PET-MAD corrected by r2SCAN, by classical dynamics gives Li2TeO4 (P2/c) (element: Li, temperature: 600, vacancies: 2) (remark: an upper limit) a log10 Li self-diffusivity (or upper limit) in MD simulations with a DFT-corrected force field at T = 600 K and 2% Li-site vacancy concentration of -6.03 cm²/s and a log₁₀ of the 600 K Li ionic conductivity σ (Li vacancy fraction 2%, may be an upper limit) of -0.56 log₁₀ of S/cm. PET-MAD corrected by r2SCAN, by classical dynamics gives Li5O2(OH) (P21) (element: Li, temperature: 600, vacancies: 2) (remark: an upper limit) a log10 Li self-diffusivity (or upper limit) in MD simulations with a DFT-corrected force field at T = 600 K and 2% Li-site vacancy concentration of -6.44 cm²/s and a log₁₀ of the 600 K Li ionic conductivity σ (Li vacancy fraction 2%, may be an upper limit) of -1.14 log₁₀ of S/cm. PET-MAD corrected by r2SCAN, by classical dynamics predicts that Y$_2$LiCsO$_4$ (No. 160) (element: Li, temperature: 600, vacancies: 2) has a log10 Li self-diffusivity (or upper limit) in MD simulations with a DFT-corrected force field at T = 600 K and 2% Li-site vacancy concentration of -5.20 cm²/s, a log₁₀ of the 600 K Li ionic conductivity σ (Li vacancy fraction 2%, may be an upper limit) of -0.55 log₁₀ of S/cm and an activation energy for Li diffusion with 2% Li vacancies from MD with a DFT-corrected potential of 0.20 eV. PET-MAD corrected by r2SCAN, by classical dynamics predicts that Li$_5$AlO$_4$ (pentalithium aluminate) (No. 61) (element: Li, temperature: 600, vacancies: 2) (remark: an upper limit) has a log10 Li self-diffusivity (or upper limit) in MD simulations with a DFT-corrected force field at T = 600 K and 2% Li-site vacancy concentration of -7.18 cm²/s and a log₁₀ of the 600 K Li ionic conductivity σ (Li vacancy fraction 2%, may be an upper limit) of -1.81 log₁₀ of S/cm.